* AgCuGeTe3 (Cm): GGA-PBEsol (remark: doubtful: it includes the strain energy of another functional's geometry) formation energy -0.01 eV/atom
* ZrSi3Ge4 (P3m1, trigonal): GGA-PBEsol density 4.145 g/cm³, mean distance to the nearest neighbour 2.439 Å, lattice constant a 3.972 Å, lattice constant c 13.66 Å, mean distance from the Zr site to its 4 nearest neighbours 2.620 Å
* AgInCl4 (C2/m, monoclinic): PET-OMAD-S+D3(BJ) (machine-learned potential) volume 23.3 Å³/atom
* ScBiAl2O6 (R3), +1.6% uniaxial strain along [0001], other dimensions held: GGA-PBE static dielectric constant 28.3